Formula  Space group  Case  Theory  Result
Mg3Y2LuN3O3  C2/m  on the lattice of Mg3LuSc2N3O3  r²SCAN  S-wave velocity of the polycrystalline material 4.983 km/s; Debye temperature derived from elastic moduli 740.0 K
ScVMo4  C2/m  -  PET-OMat-S (machine-learned potential)  arithmetic mean of the Voigt and Reuss shear moduli 58.42 GPa; Young's modulus E in the Hill approximation 157.8 GPa; Poisson's ratio (Voigt–Reuss–Hill average) 0.350; longitudinal sound speed in the polycrystalline material 5.537 km/s; S-wave velocity of the polycrystalline material 2.657 km/s; Debye temperature derived from elastic moduli 352.7 K